First-principles data

* Ba3Rh2HfO9 (P-3m1, trigonal): HSE06 hybrid DFT largest absolute integrated magnetization in any Rh atomic sphere 0.59 μ_B, largest absolute integrated magnetization in any O atomic sphere 0.16 μ_B
* Ti6IrSn (Pm-3, cubic): r2SCAN meta-GGA asymptotic Curie temperature 28 K